Computed values

Q: What does harmonic transition-state theory on r²SCAN+rVV10//rev-vdW-DF2 give for the dissociation step *RuO(OH) → *RuO + *OH on the (10-15) facet of Ru (remark: the same calculation in rev-vdW-DF2 missed its lab check on barriers; the barrier may be too low, as DFT didn't follow the whole path)?
A: The log10 of the forward rate constant in s⁻¹ at 200 °C is 9.7, the log10 of the forward rate constant in s⁻¹ at 300 °C is 10.2, the log10 of the forward rate constant in s⁻¹ at 400 °C is 10.6 and the log10 of the reverse reaction rate per site in s⁻¹ at unit coverages and 300 °C is 5.9.